Simulation summary

In-Ga-Zn oxide (amorphous, 10:1:1 metal atomic ratio), O atom (bonded to 3 In; 3.34 Å from the defect) at interstitial H (charge +1; as a hydroxyl; nearest metals In at 2.6 Å, Ga at 2.7 Å, In at 2.7 Å, In at 3.3 Å and In at 3.4 Å); DFT-r2SCAN (remark: such values missed their lab check; a learned potential made the glass; includes a lasting rearrangement of the glass); oxygen-17 quadrupolar coupling C_Q: 4.03 MHz; electric-field-gradient (EFG) asymmetry η: 0.70
cubic yttria, germanium at the yttrium position next to zirconium at the yttrium position (GeY–ZrY), +1 charge state, spin-1/2, at Y sites with 6 and 6 O neighbors at average distances of 2.28 and 2.28 Å respectively, near-C1 symmetry; PBEsol on HSE06 geometries (remark: this charge is never the stable one); combined contribution of all germanium atoms to the net spin magnetisation: 0.43 electrons; combined contribution of all oxygen atoms to the net spin magnetisation: 0.52 electrons; combined contribution of all yttrium atoms to the net spin magnetisation: 0.04 electrons; combined contribution of all zirconium atoms to the net spin magnetisation: 0.01 electrons
amorphous-phase HfAl2O5, reaction Al-O + HCl → Al-Cl + H-O of one molecule with one Al-O bond, for one representative 1.68 Å Al–O bond, attacked Al coordinated by 4 O, leaving O by 2 Al, Al–O–Al angle 139°; r²SCAN+rVV10 (remark: a learned potential made the glass; other bonds change too; the molecule falls apart with no barrier; the attacked bond doesn't fully break); ZPVE contribution to the reaction energy ΔE_r (w.r.t. the gas-phase reactant and guest-free glass): 0.17 eV
hexagonal La2O3(0001) + 1.7 HF/nm² (adsorbed on the bare surface), 1.20 nm² surface cell; r²SCAN+rVV10 (remark: a rebuilt layer, which a real surface needn't reach); pre-modification mean Bader charge of surface O that becomes bonded to 1 added H: -1.38 e; avg. Bader partial charge, surface O carrying 1 added H, after modification: -1.30 e; avg. O-La back bond length, surface before modification, intact bonds, surface O with 1 added H: 2.348 Å; final mean length of surviving O–La back bonds at surface O coordinated by 1 added H: 2.514 Å
reaction Ru(dmpd)2* → Ru(CH3C(CH)CHC(CH2)CH3)(dmpd)* + H* on Ru(10-15) precovered with 5.9 O per nm², 1.69 nm² cell, dmpd: 2,4-dimethylpentadienyl; rev-vdW-DF2 (remark: the layer rearranges into a higher form than its reference, and a lower one may exist; the search may have missed a lower arrangement of the layer); breaking C-H bond distance at the TS: 1.57 Å; TS imaginary mode frequency with a frozen slab (absolute value): 939 cm⁻¹; net charge on the adsorbate at the saddle point (Bader partitioning): -0.41 e; zero-point energy correction to the forward activation energy: -0.15 eV
In-Ga-Zn oxide (amorphous, 2:1:3 metal atomic ratio), Zn atom (bonded to 4 O; 3.78 Å from the defect) at an O vacancy (charge +2; the missing O was bonded to 1 In, 1 Ga and 2 Zn; nearest metals Zn at 2.1 Å, Zn at 2.3 Å, In at 2.4 Å, Ga at 2.4 Å and Zn at 3.3 Å); LAK on r²SCAN geometries (remark: such values missed their lab check; a learned potential made the glass); QCC C_Q for Zn-67: 24.0 MHz
the aqueous cleavage of the Ge-O bond of Ge(OH)3-OSiH3 (a cluster model of SiGe's oxide) by water, 6 further explicit waters, in pure water, associative path; r²SCAN-D4/SMD//B3LYP-D4 (remark: this method missed its lab check); Gibbs free energy of association of the separated reactants into the reactant complex at 25 °C: 5.9 kJ/mol; ΔG for forming the first intermediate, an adduct, from the separate reactants at 25 °C: 15.7 kJ/mol; Gibbs free energy change from the separated reactants to the second intermediate, an adduct, at 25 °C: 21.6 kJ/mol; relative Gibbs energy of the third transition state (hydrogen transfer, 25 °C, separated reactants = 0): 26.2 kJ/mol; Gibbs energy ΔG at 25 °C of the third intermediate (an adduct) referenced to infinitely separated reactants: 28.9 kJ/mol; Gibbs free energy of the fourth transition state (Ge-O bond cleavage) relative to the separated reactants at 25 °C: 34.6 kJ/mol
gas-phase protolysis Ti(N(CH3)2)2Cl2 + HCOOH → Ti(N(CH3)2)2(HCOO)Cl + HCl; ωB97M-V//ωB97X-D3(BJ) (remark: this method missed its lab check on transition metals' reaction enthalpies); Δ_rH(298 K): 10.8 kJ/mol; Gibbs free energy change for the reaction at 100 °C and 1 bar: 25.1 kJ/mol; Gibbs free energy change for the reaction at 200 °C and 1 bar: 28.6 kJ/mol; Gibbs free energy change for the reaction at 300 °C and 1 bar: 31.9 kJ/mol; Gibbs free energy change for the reaction at 400 °C and 1 bar: 35.0 kJ/mol